hexagonal Zn₂Zr (P6₃/mmc) by r2SCAN meta-GGA => absorptive part of the interband relative permittivity at 0.5 eV 57, absorptive part of the interband relative permittivity at 0.75 eV 46, absorptive part of the interband relative permittivity at 1 eV 41, absorptive part of the interband relative permittivity at 1.25 eV 27, absorptive part of the interband relative permittivity at 1.5 eV 22, absorptive part of the interband relative permittivity at 2 eV 15
LiCrZrS4 (Imma) by HSE06 hybrid DFT => calculated Eg^dir 1.91 eV
tetragonal Sn₃ZnPt₁₂ (P4/mmm) by r2SCAN meta-GGA => enthalpy of formation -0.4 eV per atom
CuSe6Br2 (P-1) by r²SCAN+rVV10 shifted to the HSE06 gap => calculated absorption onset relative to the band gap 0.03 eV, photon energy at which the direct absorption coefficient reaches 10 μm⁻¹ 1.30 eV, direct absorption coefficient at 589 nm 8.2 per μm, ideal solar cell efficiency η (thickness L = 0.5 μm, direct absorption) 31.9 %
orthorhombic SnZrHf₂N (Cmcm) by r2SCAN meta-GGA => C_abs/V of a small sphere in water (400–700 nm) 16 μm²/μm³, C_abs/V of a small sphere in water (700–1350 nm) 5.8 μm²/μm³
tetragonal AlNiV₂ (P4/mmm) by r2SCAN meta-GGA => maximum spin moment within an atomic sphere 1.02 μ_B, energy of the most stable non-altermagnetic spin configuration with respect to the most stable altermagnetic one -2.7 meV per magnetic atom
cubic Rh₇Te (Fm-3m) by r2SCAN meta-GGA => Drude plasma frequency 5.82 eV, Fermi-surface rms average of vF 4.50 ×10⁵ m/s, figure of merit ρ0λ 6.87 ×10⁻¹⁶ Ω m²
monoclinic ordered Ca₂In₀.₅Al₀.₅ (C2/c) by r2SCAN meta-GGA => ε1 at 633 nm -10, imaginary part of the relative permittivity at 633 nm 12